According to BEEF-vdW, LaCu2Sb2 [Cmme] has a density of states within about 0.4 eV of the Fermi level of 0.329 states/eV per atom.
At the r2SCAN level, Y3NiSn5 [P31m] shows a density of states within about 0.4 eV of the Fermi level of 0.567 states/eV per atom.
At the PBEsol level, ordered Ta0.25Nb0.75Fe3 [Im-3m] shows a density of states within about 0.4 eV of the Fermi level of 1.217 states/eV per atom, a spin polarisation near the Fermi level of -32.48 %, a largest spin moment on one atom of 1.020 μB, a magnetocrystalline anisotropy (positive for an easy axis) of 0.000 meV/atom, a magnetocrystalline anisotropy per volume (positive for an easy axis) of 0.000 MJ/m³ and an orbital moment of the most magnetic element of 0.043 μB.
At the PBEsol level, RuInO4 [P2/c] (remark: not the ground state) shows a density of states within about 0.4 eV of the Fermi level of 0.585 states/eV per atom, a spin polarisation near the Fermi level of 7.86 % and a largest spin moment on one atom of 0.955 μB.